Calculated properties

| compound | space group | method | theoretical minimum vertical gap between the valence and conduction bands [eV] | theoretical electronic band gap Eg with SOC included [eV] |
|---|---|---|---|---|
| Ba₂Bi₂CuZnF₁₄ | C2/c, #15 | DFT-HSE06 | 4.87 | 4.81 |
| Cs₂CrIF₆ | I4/mmm, #139 | DFT-HSE06 | 3.07 | 3.05 |
| C₂₄H₁₂B₂N₄O₄ | P1̄, #2 | DFT-HSE06 | 1.47 | 1.44 |
| TiP₂S₆ | Fdd2, #43 | DFT-HSE06 | 2.41 | 2.38 |